Simulation summary

As_Ga near the Al2O3/In0.5Ga0.5As(110) interface, depth 9.1 Å in In0.5Ga0.5As from interface 2, the lower (110) In0.5Ga0.5As face in contact with Al2O3, bonded to 4 As by HISS (remark: one site in one model; the same calculation in HSE06 missed its lab check) => transition level above valence band of In0.5Ga0.5As (+2/+1) 0.32 eV, transition level above valence band of In0.5Ga0.5As (+1/0) 0.69 eV